Simulation summary

| Formula | Space group | measured | Functional | a [angstrom] | Unit-cell edge length c [angstrom] |
|---|---|---|---|---|---|
| LaOBr | #129 | a = 4.159 Å (PbFCl type) | PBEsol | 4.110 | 7.343 |